Ca2Mg2(CN2)N2 (P6_3/mmc, No. 194)
functional: G₀W₀@r2SCAN
calculated least direct gap by G0W0 with spin-orbit coupling: 4.67 eV
calculated excess of the least direct gap over the band gap by G0W0 with spin-orbit coupling: 0.00 eV

Cu4Si2SeS5 (P1, No. 1), gap: own, wavelength: 248, period: 100, width: 30, height: 150
functional: r2SCAN, with independent particles
film's refractive index n at 248 nm: 2.28
film's extinction coefficient k at 248 nm: 1.34

(100) Cs2(NO3)Br surface (Pnma, No. 62)
functional: r2SCAN+rVV10
surface energy: 0.24 J/m2

Cu2HgO2 (C2/m), (20-1) surface
functional: r2SCAN+U
surface energy: 0.25 J/m2

Rb2LiYCl6 (Fm-3m, No. 225)
functional: r2SCAN+rVV10
shear modulus: 15 GPa
Young's modulus: 37 GPa

VSbO4 (I41/amd), (101) surface
functional: r2SCAN+rVV10
ionization energy: 5.95 eV

Sn2Sb (R-3m, No. 166)
functional: r2SCAN+rVV10
shear modulus: 22 GPa
Young's modulus: 56 GPa

Rb6PdGe4Cl24 (C2/m)
functional: r2SCAN+rVV10
volume: 28.6 Å³/atom

Co3RhSn3Ge3Te6 (R3, No. 146)
functional: strained cells' stresses (r2SCAN)
longitudinal modulus, as AMSET was given it: 164 GPa

TiTa4MoAs6 (P-6m2, No. 187)
functional: DFT (r2SCAN)
net moment: 0.00 μB/atom

(0001) LiHfCdB3 surface (P-3m1, No. 164)
functional: DFT (r2SCAN)
surface energy: 0.48 J/m2

YBiO3 (Pnma, No. 62)
functional: r2SCAN with the gap of HSE06, with independent particles
film's extinction coefficient k at 193 nm: 1.38
film's refractive index n at 193 nm: 2.74